Computed values

Ti₂HfN₃ (space group Cmmm) / r2SCAN meta-GGA / modulus of rigidity (G) 182 GPa / Young's modulus 449 GPa